Calculated properties

| Crystal | Space group | Theory | Remark | Result |
|---|---|---|---|---|
| tetragonal Be₆SiO₈ | #121 | r2SCAN meta-GGA | - | G-modulus 137 GPa; Young's modulus E 333 GPa |
| NaLiV2Mo2O12 | P1 | at 0 K, r2SCAN+rVV10 | - | largest clamped electro-optic coefficient 94.23 pm/V; maximum clamped electro-optic figure of merit n³r 1226.0 pm/V; clamped n³r/ε in the optimal direction (ε parallel to the applied field) 24.22 pm/V |
| ZrBe4C3 | R-3m | r2SCAN meta-GGA | - | formation enthalpy -0.41 eV atom⁻¹ |
| monoclinic Ca₃Lu₂Ta₂Mo₃O₂₀ | #13 | MPB, on r2SCAN with the gap of HSE06 | - | shortest wavelength with anomalous dispersion in a waveguide 586 nm |
| tetragonal ordered Hg₀.₇₅Cd₀.₂₅S | #121 | r2SCAN+rVV10 | - | bulk modulus B 62 GPa |
| hexagonal Li₂GeS₃ | #169 | HSE06 hybrid DFT | - | calculated smallest direct band-gap energy Eg,dir 3.13 eV |
| tetragonal Cs₄BaP | #129 | r2SCAN meta-GGA | the magnetic order is undecided | largest atomic magnetic moment 0.04 μ_B; saturation magnetisation μ_0M_s 0.01 T; spin polarization ratio at the Fermi energy (absolute value) 11 % |
| orthorhombic Li₃Ti₂O₅ | #71 | r2SCAN+U | - | magnetic moment per atom 0.00 μ_B/atom |
| tetragonal TiV₆O₈ | #121 | r2SCAN+U | - | formation enthalpy -2.37 eV atom⁻¹ |
| SnGeTe2 | R3m | HSE06 with spin-orbit coupling where it matters, at 300 K | - | conduction-band DOS effective mass from HSE06 0.40 m_0 |
| orthorhombic SiTeS | #24 | r2SCAN+rVV10 | - | bulk modulus B 26 GPa |
| rhombohedral ordered CuGa₀.₄Al₀.₆O₂ | #166 | HSE06 hybrid DFT | - | calculated band gap 2.94 eV |